Simulation summary

GW (G0W0@r2SCAN) gives GaAl(OH)2F4 [Imma, #74] a computed energy band gap of 9.54 eV. r2SCAN+rVV10 gives CdZnGe2As2P2 [C2, #5] a formation energy of -0.18 eV/atom. DFT-r2SCAN predicts that KNa2LiGe2Si2 [Pnma, #62] has a net magnetization of 0.00 μB/atom. r2SCAN+rVV10 gives rubidium copper palladium sulfide (Rb8Cu3Pd9S16) [Cm, #8] a net magnetization of 0.00 μB/atom.